| crystal | symmetry | method | result |
|---|---|---|---|
| BiSbSSe2 | P3m1 | LDA | calculated band gap 0.1 eV |
| Ca6S5Se | C2/m | BEEF-vdW | energy of formation -2.2 eV/atom |